| Formula | Space group | Functional | Plasma energy [eV] | Root mean square Fermi speed [×10⁶ m/s] | States of both spins at Fermi level [per eV per atom] | Electron phonon coupling lambda | Transport electron phonon coupling | Phonon energy below which half of the transport coupling lies [meV] |
|---|---|---|---|---|---|---|---|---|
| tetragonal ThNi$_{2}$B$_{2}$C | I4/mmm | PBEsol with spin–orbit coupling | 5.1 | 0.45 | 0.55 | 0.63 | 0.65 | 21 |
| hexagonal Ta$_{5}$Al$_{3}$C | P6$_{3}$/mcm | r²SCAN | 2.9 | 0.41 | 0.30 | 0.37 | 0.35 | 14 |